DFT results

HF2⁻ cleavage of Si-C in SiF3-C2H5(aq), a cluster model of a low-κ film as made or after plasma, 3 further explicit waters, etchant at 1 mol/L, an alternative to the lowest path found, associative path / ωB97M-V/C-PCM//B3LYP-D4 (remark: this method missed its lab check) / activation free energy at 25 °C (largest rise from the reactants or any earlier minimum) 129.8 kJ/mol
diamond-cubic Ge (space group Fd-3m, no. 227), N_Ge-V_Ge pair, at the measured lattice, charge -3, C3v symmetry / DFT-HSE06 / mean N–Ge distance over 3 neighbors of the defect N atom in a 64-site cell with one k-point 1.954 Å
rutile-phase TiO2 in which, per 16 formula units, W occupies 2 of the Ti sites and 1 Ti site is left empty, lowest arrangement found, stress-free, space group Fmm2 / DFT-PBEsol (remark: not checked against measurements) / lowest zone-center optical phonon frequency of the 47-atom cell without LO-TO splitting 45 cm^-1 / frequency of the highest zone-center optical mode (47 atoms per cell, no LO/TO splitting) 925 cm^-1
ZrO2 (polar orthorhombic, No. 29) doped with Ca and Mo on 6.25% and 6.25% of the cation sites respectively, stress-free, one quasi-random Zr28Ca2Mo2O64 cell, single domain, axis 1 the long one and 3 along the polarization as counted from fluorite / r2SCAN+rVV10 (remark: not checked against measurements) / e33 piezoelectric coefficient -2.11 C/m² / e31 piezoelectric coefficient -2.57 C/m² / e32 piezoelectric coefficient -2.33 C/m² / e15 piezoelectric coefficient -0.31 C/m² / e24 piezoelectric coefficient 0.84 C/m²
polar orthorhombic (Pca21) Hf0.5Zr0.5O2 with N on 3.12% of the anion sites and compensating vacancies on 1.56% of the O sites, (001) film at 0% biaxial strain, one quasi-random Hf16Zr16O61N2 cell, uniform polarization reversal with the polar and spacer layers swapping roles / DFT (LDA) (remark: not checked against measurements) / polarization switching barrier 64.4 meV per formula unit / energy difference between the reversed and initial states at fixed dopant positions 36.6 meV per formula unit / Ps along c (ΔP/2) 54.1 μC/cm2
4H-SiC, Al_Si-P_C pair, 4H polytype, charge 0, on the C site with 4 Si at 1.89 Å and the Si site with 4 C at 1.88 to 1.89 Å, atom: Al with 3 C at 1.94 Å and 1 P at 2.23 Å, part of the defect / HSE06 ΔSCF on r2SCAN geometries (remark: such values missed their lab check, which had only other elements) / Al 2p binding energy minus that of aluminum substituting for silicon in charge state -1 0.52 eV
InAs (F-43m) with 6.25% of the In atoms replaced by Hg (1.1×10²¹ cm⁻³), periodic array of neutral dopants, at the undoped r2SCAN+rVV10 lattice, no spin-orbit coupling / LAK on r2SCAN geometries (remark: not checked against measurements) / energy shift of the top of the valence band on doping, with the cores of the host atoms lined up 0.185 eV / Bloch character retained by the valence band edge 93 % / Hg-projected weight of the valence-band edge 5.7 % / doping-induced conduction band edge shift (aligned at the host cores) 0.044 eV / Bloch character retained by the conduction band edge 100 % / Hg character of the CBM 3.0 %
cubic SrTiO3 (space group Pm-3m), Rh on Ti's site / DFT-HSE06 / r_min(Rh–O), charge state q = +2 1.90 Å / off-center distance of the Rh dopant, charge state +2 0.00 Å / r_min(Rh–O), charge state q = +1 1.86 Å / off-center distance of the Rh dopant, charge state +1 0.00 Å / r_min(Rh–O), charge state q = 0 1.95 Å / off-center distance of the Rh dopant, charge state 0 0.00 Å